Calculated properties

compound; space group; case; theory; ²⁷Al quadrupolar coupling constant [MHz]; Voronoi atomic spin population ρ [electrons]
w-AlN; -; Hf–H complex (Hf_Al–Hᵢ), charge -1, spin 1/2, about C1 symmetry, nucleus: Al with 4 N at 1.87 to 1.92 Å, 2.97 Å from the atom with the most spin; DD-PBE0 on HSE06 geometries; -1.96; 0.120
alpha-Al₂O₃; #167; Tc replacing Al, charge +1, spin 3/2, about C3 symmetry, nucleus: Al with 6 O at 1.85 to 1.97 Å, 3.3 Å from the atom with the most spin, mean of 3 alike; PBEsol on HSE06 geometries; 1.45; 0.006